DFT results

At the r2SCAN+U level, Y7Cu16IrO32 (space group C2, No. 5) shows a net magnetization of 0.11 μB per atom. At the r2SCAN+rVV10 level, Mg3CoCr8F48 (space group P-1) shows a ΔH_f of -2.66 eV/atom. At the r²SCAN level, barium superoxide (Ba(O2)2) (space group C2/c, No. 15) shows a density ρ of 4.63 g/cm^3, a formation energy ΔE_cp relative to the most competing phases of 58 meV/atom, a cohesive energy (E_coh) of 3.89 eV/atom and a density of states at the Fermi level of 0.40 per eV per atom. At the r²SCAN level, the (10-12) surface of Li4Ag4In (space group P-3m1) shows a work function Φ of 3.62 eV. According to r2SCAN+rVV10, SnSbSe2Cl (space group C2/m, No. 12) has a density ρ of 5.01 g/cm^3, a formation energy ΔE_cp relative to the most competing phases of 60 meV/atom and a cohesive energy (E_coh) of 3.14 eV/atom. According to DD-RSH-CAM, LiNdO2 (space group P21/c, No. 14) (remark: 4f levels left out) has a computed bandgap of 6.35 eV. At the r²SCAN level, Gd12TaNb3O28 (space group C2/m, No. 12) shows a density ρ of 7.73 g/cm^3, a formation energy ΔE_cp relative to the most competing phases of 3 meV/atom and a cohesive energy (E_coh) of 7.09 eV/atom. At the r²SCAN level, In18TiMo2O36 (space group P1, No. 1) (remark: the magnetic order is undecided) shows a largest atom-resolved magnetic moment of 0.64 μ_B, a magnetic polarization J of 0.03 T and an energy by which FM order is favored over the best competing order of 0.0 meV per magnetic atom. According to r2SCAN+rVV10, the (10-12) surface of Y2ScN3 (space group P-3m1) has an E_surf of 1.33 J m⁻². According to r²SCAN, a Fe7PtSe16(21-31) slab (space group R-3, No. 148) has an E_surf of 0.63 J m⁻². At the derived from HSE06, and from the study of doping limits (r2SCAN+rVV10, against HSE06's band edges) level, Cd2GeSe4 (space group I-4) shows a width of the Fermi-level window between the doping limits of 1.61 eV. According to BEEF-vdW, on RPBE's structures, a MnNi7(111) slab (space group Fm-3m, No. 225) has a BEEF-vdW hydrogen adsorption energy E_ads of -0.39 eV, a BEEF-vdW sulfur adsorption energy E_ads of -1.65 eV and a BEEF-vdW adsorption energy of H relative to that of S of 1.26 eV. At the r²SCAN level, Pr15BiI16O80 (space group C2, No. 5) shows a V/N of 14.9 A^3/atom. According to r²SCAN, sulvanite Cu3NbTe4 (space group P-43m, No. 215) has a V/N of 26.4 A^3/atom. At the r²SCAN level, the (11-2) surface of Sc2Mn3Ir (space group C2/m) shows an E_surf of 1.89 J m⁻². According to r2SCAN+rVV10, against HSE06's band edges, Si incorporated on the As sublattice (Si_As) in MgBeSn2As4 (space group I-4, No. 82) has an acceptor level above the VBM of 0.50 eV and a distance of the deepest charge transition level from the closer band edge of 0.50 eV. At the r²SCAN level, CoZn3 (space group P63/mmc, No. 194) shows a V/N of 12.8 A^3/atom. According to r²SCAN, an Au2Ge(110) slab (space group Pbcn, No. 60) has a work function Φ of 4.77 eV. At the r²SCAN level, Mg5Au2Cd4 (space group Pbam, No. 55) shows a ΔH_f of -0.29 eV/atom. According to RPBE, an IrIn3(100) slab (space group P42/mnm, No. 136) has a work function Φ of 3.83 eV. At the r²SCAN level, Ca2V2O7 (space group P-1) shows a r2SCAN electronic dielectric constant of 3.78. At the r²SCAN level, Ca3BN3 (space group P4/mmm, No. 123) shows a shear elastic modulus of 31 GPa and an E-modulus of 82 GPa. According to DD-r2SCANH with spin-orbit coupling, tetragonal lead titanium oxide has a computed bandgap of 3.40 eV. According to r²SCAN, NpRu6Ga5 (space group Cmmm, No. 65) has a ΔH_f of -0.39 eV/atom.